Calculated properties

- H-covered Si(111), reaction Ga(CH3)3(g) + H* → Ga(CH3)2* + CH4(g) (exchange with a surface group; the two bonds swap partners) at a surface Si atom, 1.15 nm² simulation cell: r2SCAN+rVV10 d(Ga–Si) at the TS (bond formed) 2.76 Å, d(C–H) at the TS (bond formed) 1.62 Å, TS bond length of the Ga–C bond that is cleaved 2.15 Å, TS bond length of the Si–H bond that is cleaved 1.85 Å, lower bound on the imaginary frequency of the transition state 1098 1/cm